Relaxed structures from a DFT study of a neutral Sn atom on Si's site in Br-covered Si(001)-2×1

They can include metastable forms and reference structures, such as a clean host or a free molecule. Learned potentials proposed many of the starting structures, and made any amorphous part.

A slab (Br16H32Si223Sn), relaxed in r2SCAN+rVV10 with the first 64 atoms held:
272
Lattice="15.3748 0 0 0 15.3748 0 0 0 32.5" pbc="T T F"
H 1.133 1.922 6
H 2.711 1.922 6
H 4.977 1.922 6
H 6.554 1.922 6
H 8.82 1.922 6
H 10.398 1.922 6
H 12.664 1.922 6
H 14.242 1.922 6
H 1.133 5.766 6
H 2.711 5.766 6
H 4.977 5.766 6
H 6.554 5.766 6
H 8.82 5.766 6
H 10.398 5.766 6
H 12.664 5.766 6
H 14.242 5.766 6
H 1.133 9.609 6
H 2.711 9.609 6
H 4.977 9.609 6
H 6.554 9.609 6
H 8.82 9.609 6
H 10.398 9.609 6
H 12.664 9.609 6
H 14.242 9.609 6
H 1.133 13.453 6
H 2.711 13.453 6
H 4.977 13.453 6
H 6.554 13.453 6
H 8.82 13.453 6
H 10.398 13.453 6
H 12.664 13.453 6
H 14.242 13.453 6
Si 0 1.922 6.968
Si 3.844 1.922 6.968
Si 7.687 1.922 6.968
Si 11.531 1.922 6.968
Si 0 5.766 6.968
Si 3.844 5.766 6.968
Si 7.687 5.766 6.968
Si 11.531 5.766 6.968
Si 0 9.609 6.968
Si 3.844 9.609 6.968
Si 7.687 9.609 6.968
Si 11.531 9.609 6.968
Si 0 13.453 6.968
Si 3.844 13.453 6.968
Si 7.687 13.453 6.968
Si 11.531 13.453 6.968
Si 0 0 8.327
Si 3.844 0 8.327
Si 7.687 0 8.327
Si 11.531 0 8.327
Si 0 3.844 8.327
Si 3.844 3.844 8.327
Si 7.687 3.844 8.327
Si 11.531 3.844 8.327
Si 0 7.687 8.327
Si 3.844 7.687 8.327
Si 7.687 7.687 8.327
Si 11.531 7.687 8.327
Si 0 11.531 8.327
Si 3.844 11.531 8.327
Si 7.687 11.531 8.327
Si 11.531 11.531 8.327
Si 1.922 0 9.682
Si 5.766 0 9.687
Si 9.609 0 9.681
Si 13.453 0 9.687
Si 1.922 3.844 9.682
Si 5.766 3.844 9.687
Si 9.609 3.844 9.681
Si 13.453 3.844 9.687
Si 1.922 7.687 9.681
Si 5.766 7.687 9.687
Si 9.609 7.687 9.681
Si 13.453 7.687 9.687
Si 1.922 11.531 9.682
Si 5.766 11.531 9.687
Si 9.609 11.531 9.681
Si 13.453 11.531 9.687
Si 1.922 1.922 11.038
Si 5.766 1.922 11.048
Si 9.609 1.922 11.037
Si 13.453 1.923 11.047
Si 1.922 5.766 11.038
Si 5.766 5.766 11.048
Si 9.609 5.766 11.037
Si 13.453 5.766 11.048
Si 1.922 9.609 11.038
Si 5.766 9.609 11.048
Si 9.609 9.609 11.037
Si 13.453 9.609 11.048
Si 1.922 13.453 11.038
Si 5.766 13.453 11.048
Si 9.609 13.453 11.037
Si 13.453 13.452 11.047
Si 0.005 1.923 12.401
Si 3.838 1.923 12.401
Si 7.694 1.922 12.402
Si 11.525 1.923 12.401
Si 0.006 5.766 12.401
Si 3.838 5.766 12.401
Si 7.694 5.766 12.402
Si 11.524 5.766 12.401
Si 0.006 9.608 12.401
Si 3.838 9.609 12.401
Si 7.694 9.609 12.402
Si 11.524 9.609 12.401
Si 0.005 13.451 12.401
Si 3.838 13.453 12.401
Si 7.694 13.452 12.402
Si 11.525 13.452 12.401
Si 0.007 0 13.758
Si 3.836 0 13.76
Si 7.699 0 13.76
Si 11.521 0 13.758
Si 0.009 3.845 13.761
Si 3.835 3.845 13.761
Si 7.698 3.844 13.761
Si 11.521 3.845 13.76
Si 0.009 7.687 13.761
Si 3.835 7.688 13.761
Si 7.698 7.687 13.761
Si 11.521 7.688 13.761
Si 0.009 11.529 13.761
Si 3.834 11.531 13.761
Si 7.698 11.53 13.761
Si 11.521 11.531 13.76
Si 1.921 0 15.133
Si 5.768 0 15.1
Si 9.612 0 15.139
Si 13.451 0 15.098
Si 1.921 3.845 15.139
Si 5.767 3.845 15.099
Si 9.61 3.845 15.142
Si 13.451 3.846 15.1
Si 1.922 7.687 15.139
Si 5.767 7.687 15.1
Si 9.61 7.687 15.142
Si 13.452 7.687 15.1
Si 1.921 11.53 15.139
Si 5.767 11.53 15.099
Si 9.61 11.53 15.142
Si 13.451 11.529 15.1
Si 5.769 1.923 16.45
Si 13.451 1.923 16.448
Si 5.769 13.452 16.45
Si 13.451 13.452 16.448
Si 1.92 1.92 16.5
Si 9.612 1.922 16.507
Si 1.921 5.767 16.508
Si 5.767 5.766 16.451
Si 9.611 5.766 16.511
Si 13.45 5.767 16.453
Si 1.921 9.608 16.508
Si 5.767 9.609 16.451
Si 9.61 9.608 16.511
Si 13.45 9.608 16.453
Si 1.92 13.455 16.501
Si 9.612 13.453 16.507
Si 3.871 1.919 17.829
Si 7.662 1.922 17.838
Si 11.563 1.925 17.84
Si 15.344 1.919 17.832
Si 3.875 5.766 17.837
Si 7.658 5.766 17.841
Si 11.56 5.769 17.846
Si 15.343 5.766 17.837
Si 3.875 9.608 17.837
Si 7.658 9.609 17.841
Si 11.56 9.606 17.846
Si 15.343 9.609 17.837
Si 11.563 13.449 17.84
Si 3.871 13.455 17.829
Si 7.662 13.453 17.838
Si 15.344 13.456 17.832
Si 3.886 0 19.19
Si 7.645 0 19.197
Si 11.58 0 19.193
Si 15.33 0 19.195
Si 3.883 3.838 19.187
Si 7.652 3.843 19.199
Si 11.577 3.846 19.205
Si 15.33 3.839 19.189
Si 3.89 7.687 19.2
Si 7.644 7.688 19.201
Si 11.569 7.687 19.214
Si 15.326 7.688 19.197
Si 3.883 11.536 19.187
Si 7.651 11.532 19.199
Si 11.577 11.528 19.205
Si 15.33 11.536 19.189
Si 1.923 0 20.46
Si 9.615 0 20.458
Si 1.918 3.841 20.457
Si 9.614 3.853 20.479
Si 1.919 7.688 20.46
Si 9.6 7.687 20.484
Si 1.918 11.534 20.457
Si 9.614 11.522 20.479
Si 5.762 0 20.639
Si 13.454 0 20.644
Si 5.762 3.83 20.627
Si 13.462 3.841 20.644
Si 5.769 7.687 20.65
Si 5.762 11.545 20.627
Si 13.462 11.533 20.644
Si 13.453 7.687 20.655
Si 1.923 1.922 21.787
Si 9.615 1.919 21.789
Si 1.913 5.763 21.783
Si 9.601 5.773 21.824
Si 1.913 9.612 21.783
Si 9.601 9.602 21.823
Si 1.923 13.453 21.787
Si 9.615 13.456 21.789
Si 5.762 1.917 22.034
Si 13.456 1.921 22.038
Si 5.754 5.743 22.017
Si 13.464 5.759 22.042
Si 5.754 9.631 22.017
Si 13.464 9.616 22.042
Si 5.762 13.457 22.034
Si 13.456 13.454 22.038
Si 0.098 1.92 23.276
Si 3.747 1.922 23.279
Si 7.783 1.892 23.269
Si 11.44 1.921 23.281
Si 3.746 5.75 23.254
Si 7.744 5.665 23.277
Si 0.103 5.772 23.294
Si 11.454 5.758 23.289
Si 0.103 9.603 23.294
Si 3.746 9.625 23.254
Si 11.453 9.617 23.289
Si 7.744 9.709 23.278
Si 0.098 13.455 23.277
Si 3.747 13.452 23.279
Si 7.783 13.483 23.269
Si 11.44 13.454 23.282
Si 3.181 7.687 24.447
Si 0.718 0 24.489
Si 3.13 0 24.488
Si 8.41 0 24.49
Si 10.821 0 24.491
Si 0.712 3.841 24.488
Si 3.124 3.844 24.49
Si 8.398 3.784 24.486
Si 10.812 3.836 24.497
Si 0.771 7.687 24.508
Si 11.009 7.687 24.548
Si 0.712 11.534 24.488
Si 3.124 11.531 24.491
Si 10.812 11.538 24.497
Si 8.398 11.591 24.486
Sn 8.395 7.688 24.73
Br 4.074 7.688 26.479
Br 3.867 0 26.582
Br 7.673 0 26.584
Br 11.557 0 26.586
Br 15.364 0 26.587
Br 7.642 3.84 26.572
Br 11.507 3.85 26.606
Br 15.327 3.842 26.575
Br 3.841 3.857 26.591
Br 11.953 7.687 26.553
Br 3.842 11.519 26.591
Br 7.642 11.534 26.572
Br 11.507 11.525 26.606
Br 15.327 11.532 26.575
Br 0.224 7.687 26.661
Br 7.804 7.687 27.143

A slab (Br16H32Si223Sn), relaxed in r2SCAN+rVV10 with the first 64 atoms held:
272
Lattice="15.3748 0 0 0 15.3748 0 0 0 32.5" pbc="T T F"
H 1.133 1.922 6
H 2.711 1.922 6
H 4.977 1.922 6
H 6.554 1.922 6
H 8.82 1.922 6
H 10.398 1.922 6
H 12.664 1.922 6
H 14.242 1.922 6
H 1.133 5.766 6
H 2.711 5.766 6
H 4.977 5.766 6
H 6.554 5.766 6
H 8.82 5.766 6
H 10.398 5.766 6
H 12.664 5.766 6
H 14.242 5.766 6
H 1.133 9.609 6
H 2.711 9.609 6
H 4.977 9.609 6
H 6.554 9.609 6
H 8.82 9.609 6
H 10.398 9.609 6
H 12.664 9.609 6
H 14.242 9.609 6
H 1.133 13.453 6
H 2.711 13.453 6
H 4.977 13.453 6
H 6.554 13.453 6
H 8.82 13.453 6
H 10.398 13.453 6
H 12.664 13.453 6
H 14.242 13.453 6
Si 0 1.922 6.968
Si 3.844 1.922 6.968
Si 7.687 1.922 6.968
Si 11.531 1.922 6.968
Si 0 5.766 6.968
Si 3.844 5.766 6.968
Si 7.687 5.766 6.968
Si 11.531 5.766 6.968
Si 0 9.609 6.968
Si 3.844 9.609 6.968
Si 7.687 9.609 6.968
Si 11.531 9.609 6.968
Si 0 13.453 6.968
Si 3.844 13.453 6.968
Si 7.687 13.453 6.968
Si 11.531 13.453 6.968
Si 0 0 8.327
Si 3.844 0 8.327
Si 7.687 0 8.327
Si 11.531 0 8.327
Si 0 3.844 8.327
Si 3.844 3.844 8.327
Si 7.687 3.844 8.327
Si 11.531 3.844 8.327
Si 0 7.687 8.327
Si 3.844 7.687 8.327
Si 7.687 7.687 8.327
Si 11.531 7.687 8.327
Si 0 11.531 8.327
Si 3.844 11.531 8.327
Si 7.687 11.531 8.327
Si 11.531 11.531 8.327
Si 1.922 0 9.681
Si 5.766 0 9.687
Si 9.609 0 9.681
Si 13.453 0.001 9.687
Si 1.922 3.843 9.682
Si 5.766 3.844 9.687
Si 9.609 3.844 9.681
Si 13.453 3.844 9.687
Si 1.922 7.688 9.682
Si 5.766 7.687 9.687
Si 9.609 7.687 9.681
Si 13.453 7.688 9.687
Si 1.922 11.531 9.681
Si 5.766 11.531 9.687
Si 9.609 11.531 9.681
Si 13.453 11.531 9.687
Si 1.922 1.922 11.038
Si 5.766 1.922 11.049
Si 9.609 1.922 11.037
Si 13.453 1.922 11.048
Si 1.922 5.766 11.037
Si 5.766 5.766 11.049
Si 9.609 5.766 11.037
Si 13.452 5.766 11.048
Si 1.922 9.609 11.038
Si 5.766 9.609 11.049
Si 9.609 9.609 11.037
Si 13.453 9.609 11.048
Si 1.923 13.453 11.036
Si 5.766 13.453 11.048
Si 9.608 13.453 11.036
Si 13.451 13.453 11.046
Si 0.006 1.921 12.402
Si 3.838 1.922 12.402
Si 7.694 1.922 12.403
Si 11.524 1.922 12.401
Si 0.006 5.765 12.4
Si 3.838 5.766 12.402
Si 7.694 5.765 12.402
Si 11.524 5.766 12.401
Si 0.006 9.609 12.402
Si 3.838 9.61 12.402
Si 7.694 9.609 12.403
Si 11.524 9.61 12.401
Si 0.006 13.453 12.396
Si 3.838 13.453 12.402
Si 7.694 13.453 12.402
Si 11.523 13.453 12.399
Si 3.836 0 13.761
Si 7.698 -0.001 13.762
Si 11.519 0 13.759
Si 0.009 3.844 13.76
Si 3.834 3.844 13.761
Si 7.698 3.844 13.762
Si 11.52 3.844 13.76
Si 0.009 7.686 13.76
Si 3.834 7.688 13.761
Si 7.698 7.687 13.762
Si 11.52 7.688 13.76
Si 0.009 11.534 13.757
Si 3.836 11.532 13.761
Si 7.698 11.531 13.762
Si 11.519 11.532 13.759
Si 0.009 15.371 13.757
Si 5.767 -0.001 15.102
Si 9.61 0 15.142
Si 1.921 3.844 15.139
Si 5.766 3.844 15.101
Si 9.61 3.844 15.143
Si 13.452 3.845 15.098
Si 1.921 7.687 15.139
Si 5.766 7.687 15.101
Si 9.61 7.687 15.143
Si 13.452 7.687 15.098
Si 1.921 11.535 15.136
Si 5.767 11.532 15.102
Si 9.61 11.531 15.142
Si 13.452 11.535 15.094
Si 1.921 15.371 15.136
Si 13.452 15.371 15.094
Si 13.452 1.918 16.441
Si 13.452 9.613 16.441
Si 13.451 13.453 16.45
Si 1.915 1.918 16.5
Si 5.767 1.922 16.451
Si 9.61 1.922 16.51
Si 1.92 5.766 16.509
Si 5.766 5.765 16.452
Si 9.611 5.766 16.512
Si 13.449 5.766 16.451
Si 1.915 9.613 16.5
Si 5.767 9.609 16.451
Si 9.61 9.609 16.51
Si 1.928 13.453 16.509
Si 5.77 13.453 16.455
Si 9.612 13.453 16.511
Si 3.866 1.914 17.826
Si 7.658 1.924 17.842
Si 11.567 1.92 17.834
Si 15.339 1.92 17.832
Si 3.873 5.765 17.838
Si 7.657 5.766 17.842
Si 11.561 5.765 17.846
Si 15.34 5.766 17.837
Si 3.866 9.617 17.826
Si 7.658 9.607 17.842
Si 11.567 9.611 17.834
Si 15.339 9.612 17.832
Si 3.881 13.453 17.846
Si 7.662 13.453 17.845
Si 11.562 13.453 17.844
Si 15.347 13.453 17.832
Si 3.894 0.004 19.202
Si 7.65 0.003 19.204
Si 11.58 0.004 19.2
Si 3.874 3.831 19.183
Si 7.645 3.846 19.204
Si 11.578 3.836 19.198
Si 15.318 3.84 19.192
Si 3.874 7.7 19.183
Si 7.645 7.686 19.204
Si 11.578 7.695 19.198
Si 15.318 7.691 19.192
Si 3.894 11.527 19.202
Si 7.65 11.528 19.203
Si 11.58 11.527 19.2
Si 15.334 11.534 19.191
Si 15.334 15.372 19.191
Si 1.923 -0.001 20.461
Si 9.616 0.01 20.473
Si 1.907 3.839 20.454
Si 9.617 3.839 20.468
Si 1.907 7.692 20.454
Si 9.617 7.692 20.468
Si 1.923 11.532 20.461
Si 9.616 11.521 20.473
Si 5.748 3.823 20.626
Si 5.748 7.708 20.626
Si 13.462 11.533 20.642
Si 13.462 15.373 20.642
Si 5.775 0.007 20.653
Si 13.45 3.847 20.656
Si 13.45 7.685 20.656
Si 5.775 11.524 20.653
Si 1.92 1.921 21.787
Si 9.617 1.929 21.815
Si 1.857 5.766 21.772
Si 9.661 5.766 21.772
Si 1.92 9.61 21.787
Si 9.617 9.602 21.815
Si 1.928 13.453 21.789
Si 9.623 13.453 21.785
Si 13.467 1.916 22.037
Si 5.624 5.765 21.954
Si 13.467 9.615 22.037
Si 5.767 13.453 22.037
Si 13.461 13.453 22.036
Si 5.782 1.926 22.059
Si 13.445 5.766 22.064
Si 5.782 9.605 22.059
Si 3.674 5.766 23.233
Si 0.103 1.924 23.288
Si 3.75 1.917 23.268
Si 7.8 1.892 23.322
Si 11.46 1.911 23.284
Si 0.079 5.766 23.308
Si 11.431 5.766 23.301
Si 0.103 9.608 23.288
Si 3.75 9.614 23.269
Si 7.801 9.64 23.322
Si 11.46 9.62 23.284
Si 0.102 13.453 23.277
Si 3.752 13.453 23.283
Si 7.791 13.453 23.261
Si 11.447 13.453 23.279
Sn 7.692 5.766 23.436
Si 3.13 0.002 24.49
Si 0.732 3.84 24.507
Si 3.141 3.842 24.465
Si 10.879 3.817 24.524
Si 0.732 7.691 24.507
Si 3.141 7.689 24.465
Si 10.879 7.714 24.524
Si 0.718 11.533 24.49
Si 3.13 11.53 24.49
Si 10.825 11.539 24.494
Si 8.414 11.568 24.487
Si 8.414 15.338 24.487
Si 0.718 15.373 24.49
Si 10.825 15.367 24.494
Si 8.482 3.686 24.673
Si 8.482 7.845 24.674
Br 3.99 3.863 26.519
Br 3.992 7.668 26.518
Br 3.857 0.011 26.589
Br 11.54 0 26.597
Br 0.09 3.836 26.633
Br 11.734 3.843 26.573
Br 0.091 7.694 26.633
Br 11.735 7.689 26.573
Br 3.856 11.521 26.59
Br 11.54 11.533 26.597
Br 15.35 11.535 26.583
Br 7.66 11.579 26.576
Br 7.661 15.327 26.576
Br 15.351 15.371 26.583
Br 7.872 3.684 26.809
Br 7.872 7.846 26.809

A slab (Br16H32Si223Sn), relaxed in r2SCAN+rVV10 with the first 64 atoms held:
272
Lattice="15.3748 0 0 0 15.3748 0 0 0 32.5" pbc="T T F"
H 1.133 1.922 6
H 2.711 1.922 6
H 4.977 1.922 6
H 6.554 1.922 6
H 8.82 1.922 6
H 10.398 1.922 6
H 12.664 1.922 6
H 14.242 1.922 6
H 1.133 5.766 6
H 2.711 5.766 6
H 4.977 5.766 6
H 6.554 5.766 6
H 8.82 5.766 6
H 10.398 5.766 6
H 12.664 5.766 6
H 14.242 5.766 6
H 1.133 9.609 6
H 2.711 9.609 6
H 4.977 9.609 6
H 6.554 9.609 6
H 8.82 9.609 6
H 10.398 9.609 6
H 12.664 9.609 6
H 14.242 9.609 6
H 1.133 13.453 6
H 2.711 13.453 6
H 4.977 13.453 6
H 6.554 13.453 6
H 8.82 13.453 6
H 10.398 13.453 6
H 12.664 13.453 6
H 14.242 13.453 6
Si 0 1.922 6.968
Si 3.844 1.922 6.968
Si 7.687 1.922 6.968
Si 11.531 1.922 6.968
Si 0 5.766 6.968
Si 3.844 5.766 6.968
Si 7.687 5.766 6.968
Si 11.531 5.766 6.968
Si 0 9.609 6.968
Si 3.844 9.609 6.968
Si 7.687 9.609 6.968
Si 11.531 9.609 6.968
Si 0 13.453 6.968
Si 3.844 13.453 6.968
Si 7.687 13.453 6.968
Si 11.531 13.453 6.968
Si 0 0 8.327
Si 3.844 0 8.327
Si 7.687 0 8.327
Si 11.531 0 8.327
Si 0 3.844 8.327
Si 3.844 3.844 8.327
Si 7.687 3.844 8.327
Si 11.531 3.844 8.327
Si 0 7.687 8.327
Si 3.844 7.687 8.327
Si 7.687 7.687 8.327
Si 11.531 7.687 8.327
Si 0 11.531 8.327
Si 3.844 11.531 8.327
Si 7.687 11.531 8.327
Si 11.531 11.531 8.327
Si 1.922 0 9.682
Si 5.766 0 9.687
Si 9.609 0 9.682
Si 13.453 0.002 9.686
Si 1.922 3.844 9.682
Si 5.766 3.844 9.687
Si 9.609 3.844 9.682
Si 13.453 3.844 9.687
Si 1.922 7.687 9.682
Si 5.766 7.687 9.687
Si 9.609 7.687 9.682
Si 13.453 7.687 9.687
Si 1.922 11.531 9.682
Si 5.766 11.531 9.687
Si 9.609 11.531 9.682
Si 13.453 11.529 9.686
Si 1.922 1.922 11.038
Si 5.766 1.922 11.049
Si 9.609 1.922 11.038
Si 13.453 1.923 11.048
Si 1.922 5.766 11.038
Si 5.766 5.766 11.049
Si 9.609 5.766 11.038
Si 13.453 5.765 11.047
Si 1.922 9.609 11.038
Si 5.766 9.609 11.049
Si 9.609 9.609 11.038
Si 13.453 9.608 11.048
Si 1.922 13.453 11.037
Si 5.766 13.453 11.047
Si 9.609 13.453 11.037
Si 13.453 13.453 11.041
Si 0.006 1.922 12.402
Si 3.838 1.922 12.403
Si 7.693 1.922 12.403
Si 11.525 1.923 12.402
Si 0.006 5.765 12.401
Si 3.838 5.766 12.403
Si 7.694 5.765 12.403
Si 11.525 5.766 12.401
Si 0.006 9.608 12.402
Si 3.838 9.609 12.403
Si 7.693 9.609 12.403
Si 11.525 9.609 12.402
Si 0.002 13.453 12.396
Si 3.838 13.453 12.401
Si 7.693 13.453 12.401
Si 11.529 13.453 12.396
Si 3.835 -0.001 13.761
Si 7.697 -0.001 13.761
Si 0.009 3.844 13.762
Si 3.834 3.844 13.762
Si 7.697 3.844 13.762
Si 11.522 3.845 13.762
Si 0.009 7.686 13.762
Si 3.834 7.688 13.762
Si 7.697 7.687 13.762
Si 11.522 7.687 13.762
Si 0.006 11.534 13.757
Si 3.835 11.532 13.761
Si 7.697 11.532 13.761
Si 11.525 11.534 13.757
Si 0.006 15.371 13.757
Si 11.525 15.372 13.757
Si 13.453 0 15.101
Si 1.921 3.844 15.141
Si 5.766 3.843 15.102
Si 9.61 3.844 15.141
Si 13.453 3.845 15.102
Si 1.921 7.687 15.142
Si 5.766 7.688 15.102
Si 9.61 7.687 15.142
Si 13.453 7.686 15.102
Si 1.917 11.537 15.133
Si 5.766 11.533 15.102
Si 9.614 11.537 15.133
Si 13.453 11.531 15.101
Si 1.917 15.369 15.133
Si 5.766 15.373 15.102
Si 9.614 15.369 15.133
Si 1.912 1.914 16.497
Si 5.766 1.921 16.452
Si 9.619 1.914 16.497
Si 13.453 1.923 16.454
Si 1.923 5.766 16.513
Si 5.766 5.766 16.453
Si 9.608 5.766 16.513
Si 13.453 5.766 16.456
Si 1.912 9.617 16.497
Si 5.766 9.61 16.452
Si 9.619 9.617 16.497
Si 13.453 9.608 16.454
Si 1.923 13.453 16.508
Si 5.766 13.453 16.457
Si 9.608 13.453 16.508
Si 13.453 13.453 16.452
Si 3.859 1.909 17.823
Si 7.672 1.91 17.823
Si 11.562 1.923 17.841
Si 15.344 1.923 17.841
Si 3.876 5.765 17.844
Si 7.655 5.766 17.844
Si 11.561 5.765 17.845
Si 15.345 5.766 17.845
Si 3.859 9.622 17.823
Si 7.672 9.622 17.823
Si 11.562 9.608 17.841
Si 15.344 9.608 17.841
Si 3.873 13.453 17.846
Si 7.658 13.453 17.846
Si 11.559 13.453 17.838
Si 15.347 13.453 17.838
Si 3.887 0.002 19.205
Si 7.644 0.002 19.205
Si 11.574 -0.001 19.198
Si 15.332 -0.001 19.198
Si 3.868 3.823 19.18
Si 7.663 3.823 19.18
Si 11.574 3.844 19.206
Si 15.332 3.844 19.206
Si 3.869 7.708 19.18
Si 7.663 7.708 19.18
Si 11.574 7.687 19.206
Si 15.332 7.687 19.206
Si 3.887 11.529 19.205
Si 7.644 11.53 19.205
Si 11.574 11.532 19.198
Si 15.332 11.532 19.198
Si 1.92 0.003 20.471
Si 9.611 0.003 20.471
Si 1.92 3.846 20.481
Si 9.611 3.846 20.481
Si 1.92 7.685 20.481
Si 9.611 7.685 20.481
Si 1.92 11.528 20.471
Si 9.611 11.528 20.471
Si 5.766 3.719 20.57
Si 5.765 7.812 20.57
Si 13.453 11.537 20.641
Si 13.453 15.369 20.641
Si 13.453 3.844 20.654
Si 13.453 7.687 20.654
Si 5.766 11.544 20.658
Si 5.765 15.362 20.658
Si 1.915 1.924 21.805
Si 9.616 1.923 21.806
Si 1.886 5.766 21.821
Si 9.646 5.765 21.82
Si 1.915 9.607 21.805
Si 9.616 9.607 21.806
Si 1.92 13.453 21.793
Si 9.611 13.453 21.793
Si 13.453 1.911 22.033
Si 13.453 9.62 22.033
Si 5.766 13.453 22.046
Si 13.453 13.453 22.04
Si 5.766 1.893 22.057
Sn 5.765 5.766 22.098
Si 13.453 5.766 22.054
Si 5.766 9.638 22.057
Si 0.08 1.913 23.287
Si 3.738 1.93 23.298
Si 7.793 1.93 23.298
Si 11.451 1.913 23.287
Si 0.07 5.766 23.312
Si 11.461 5.766 23.312
Si 0.08 9.618 23.287
Si 3.738 9.601 23.298
Si 7.793 9.601 23.298
Si 11.451 9.619 23.287
Si 0.094 13.453 23.282
Si 3.746 13.453 23.282
Si 7.785 13.453 23.282
Si 11.437 13.453 23.282
Si 3.6 5.765 23.414
Si 7.931 5.766 23.414
Si 0.661 3.824 24.524
Si 10.87 3.824 24.524
Si 0.661 7.707 24.524
Si 10.87 7.707 24.524
Si 0.712 11.536 24.496
Si 3.124 11.534 24.494
Si 8.406 11.534 24.494
Si 10.82 11.536 24.496
Si 0.711 15.37 24.496
Si 3.125 15.372 24.494
Si 8.407 15.372 24.495
Si 10.82 15.37 24.496
Si 3.062 3.808 24.562
Si 8.469 3.808 24.561
Si 3.062 7.724 24.561
Si 8.469 7.724 24.561
Br 3.816 3.812 26.65
Br 7.712 3.811 26.649
Br 11.602 3.835 26.62
Br 15.302 3.834 26.619
Br 3.818 7.72 26.649
Br 7.715 7.719 26.65
Br 11.604 7.697 26.619
Br 15.303 7.696 26.62
Br 3.858 11.541 26.591
Br 7.671 11.541 26.591
Br 11.549 11.536 26.594
Br 15.356 11.535 26.593
Br 3.86 15.365 26.591
Br 7.673 15.364 26.591
Br 11.55 15.371 26.593
Br 15.356 15.37 26.594
